Calculated properties

At the HSE06 hybrid DFT level, Ge2SeTe (space group Cm, monoclinic) shows a computed lowest direct bandgap of 0.936 eV.
At the DFT (PBEsol) level, K7LiO4 (space group P-43m) shows a volume of 19.8 Å³ per atom.
According to HSE06 hybrid DFT, Cu substituting for Ge in Ca3ZnAl3Ge2 (space group P31m) (1 in 6) has a substitution energy E_sub of 1.06 eV.
At the DFT (PBEsol) level, a (10-10)-oriented surface of FeCo4Pt intermetallic (space group P6/mmm, hexagonal) (13.8 Å thick film) shows a total magnetic moment per atom of 1.65 μ_B/atom.
According to HSE06 hybrid DFT, barium aluminum niobate (space group Fm-3m, cubic) has a computed maximum gap around the Fermi energy of 4.603 eV and a computed gap between the highest occupied and lowest unoccupied levels of 4.603 eV.
At the DFT (PBEsol) level, RhPt2 (space group I4/mmm) shows a DOS within ~0.4 eV of E_F of 1.581 states/eV per atom.
At the r²SCAN+rVV10 level, Rh3NiB2 (rhodium nickel boride) (space group C2/m, monoclinic) shows a DOS within ~0.4 eV of E_F of 0.572 states/eV per atom.
According to r2SCAN meta-GGA, Sc3RhPt3 intermetallic (space group R-3, rhombohedral) has a lattice constant a of 12.23 angstrom and a cell length c of 5.557 angstrom.
According to DFT (PBEsol), a Bi dopant on a Hf site (site 3 of 3) in Hf5N2 (hafnium nitride) (space group P-1, triclinic) (1 out of 20) has a DOS within ~0.4 eV of E_F of 0.585 states/eV per atom.
According to r2SCAN meta-GGA, a P dopant on a S site in LiLuS2 (lithium lutetium sulfide) (space group R-3m, rhombohedral) (1 out of 14) has a lattice constant a of 3.841 angstrom, a cell length c of 18.28 angstrom, a ⟨d⟩ from the doped site to its 6 NNs of 2.733 angstrom and a change in cell volume per atom of 0.368 %.
According to HSE06 hybrid DFT, a neutral Na vacancy (6-fold site) in Fr2Na3Br5 (space group C2/m) (30-atom cell) has a computed maximum gap around the Fermi energy of 4.604 eV, a net magnetic moment of the simulation cell (spin only) of 1 μ_B and a highest spin moment of any atom of 0.184 μ_B.
At the r²SCAN+rVV10 level, perovskite InCrO3 (remark: not the ground state; doubtful: it includes the strain energy of another functional's geometry) shows an enthalpy of formation of -2.16 eV atom⁻¹.
At the r²SCAN+D3(BJ)-ATM level, a Sb dopant on a Si site in CsKSiH6 (space group F-43m, cubic) (1 out of 8) shows a substitution energy E_sub of 3.37 eV.
At the SevenNet-l3i5 (machine-learned potential) level, a (100)-oriented surface of Cr8N (chromium nitride) (space group P42/mnm, tetragonal) (12.4 Å thick film) shows a surface energy σ of 3.13 J/m².
According to DFT (PBEsol), a neutral Zr-on-Li antisite in LiZrPdIn intermetallic (space group F-43m, cubic) (32-atom supercell) (remark: doubtful: the moment doesn't fit the electron count, so bands are partly filled on this k-mesh) has a net magnetic moment of the simulation cell (spin only) of 2.846 μ_B and a highest spin moment of any atom of 0.993 μ_B.
At the DFT-LDA level, TiNH (space group P4/nmm, tetragonal) shows a volume of 9.1 Å³ per atom.